Compound	Symmetry	Functional	Remark	Result
TiAl(110) (P4/mmm)/SrO(100) (Fm-3m) stack	-	r²SCAN+rVV10	this method failed a lab check: work of separation	work of separation 0.797 J/m²
SrMg5Sn2(010) surface	Immm, orthorhombic	r²SCAN	-	surface energy 0.58 J/m2
Bi(0001) on V2C(111) (ζ-Fe2N structure)	-	r²SCAN+rVV10	-	work of separation 1.81 J/m²; contact angle 0 degrees; spacing 1.35 Å
wolframite-type zinc tungstate	-	r²SCAN	-	net magnetic moment 0.00 μB/atom
SiO2(101) (I-42d) on top of GaF3(0001) (R-3c), coincidence cell 3	-	r²SCAN+rVV10 with HSE06 band edges	-	valence offset (film less substrate) 1.61 eV; conduction offset (film less substrate) 1.68 eV
Au(110) (Fm-3m)/CaAgP(10-10) (P-62m) stack	-	r²SCAN+rVV10	this method failed a lab check: work of separation	work of separation 2.09 J/m²
Fm-3m Pd(100) on Imma Zn2SnO4(001) [spinel (100)]	-	r²SCAN+rVV10 with HSE06 band edges	this method failed a lab check: a barrier's change between two metals on one substrate	electron barrier 0.612 eV; hole barrier 2.20 eV
CuAlTe2(110) (I-42d) on top of Sb2Te3(0001) (R-3m)	-	r²SCAN+rVV10 with HSE06 band edges	-	valence offset (film less substrate) -0.101 eV; conduction offset (film less substrate) 1.80 eV